## Cu4 Fe3 (R3), (10-10) biaxial strain, ε = +4.5%
PBEsol results
N(E) within ~0.2 eV of E<sub>F</sub>: 0.868 states/eV per atom
degree of spin polarisation around E<sub>F</sub>: -56.86 %
maximum spin magnetic moment on a single atom: 2.479 μB
mean biaxial stress (tension positive): 11.13 GPa

## Fe2 Mo1 Pt1 (I-4m2)
PBEsol results
remark: doubtful
orbital magnetic moment of the most magnetic element: 0.065 μB

## Pd3 Si5 Ti1 (Imm2)
MACE-MPA-0 (machine-learned potential) results
lowest ω<sub>opt</sub>(Γ) (< 0 if imaginary): 52.78 cm^-1

## Au3 Ba1 Si1 (P4/nmm)
r²SCAN results
computed electronic band gap: 0.00 eV

## V3W3Sb2 (R32)
SevenNet-l3i5 (machine-learned potential) results
remark: without LO-TO splitting
maximum zone-center phonon frequency (no LO-TO splitting): 257 cm^-1

## ordered KIn<sub>0.5</sub>Ga<sub>0.5</sub>Te<sub>2</sub> (C2)
HSE06 results
computed electronic band gap: 2.22 eV

## In3ScO6 (R-3)
r²SCAN results
directionally averaged hole effective mass (harmonic mean): 2.129 mₑ
Hill-averaged shear modulus G<sub>H</sub>: 64.37 GPa
isotropic Young's modulus in the Voigt–Reuss–Hill (VRH) scheme: 171.2 GPa
elastic constant C<sub>11</sub>: 267.1 GPa
elastic constant C<sub>12</sub>: 122.1 GPa

## As2 Ba1 Zr1 (P6<sub>3</sub>/mmc), (10-10) biaxial strain, ε = +1%
PBEsol results
average volume per atom: 26.0 A^3/atom

## Cu2 Ge1 Mn1 S4 (I-42m), (001) biaxial strain, ε = +1%
SevenNet-0 (machine-learned potential) results
elastic strain energy: 0.704 meV per atom
mean biaxial stress (tension positive): 0.591 GPa

## AlInB8P6Sb4 (Pm), +1% uniaxial strain along [010]
HSE06 results
computed electronic band gap: 0.84 eV

## Nb1 O6 Sr2 Zr1 (C2/m)
optB88-vdW results
remark: doubtful: it includes the strain energy of another functional's geometry
formation enthalpy: -3.35 eV per atom

## Co2 N1 Zr8 (C2/m), uniaxial strain ε = +2.4% along [010]
r²SCAN results
elastic strain energy: 4.975 meV per atom
uniaxial stress σ (positive in tension): 3.690 GPa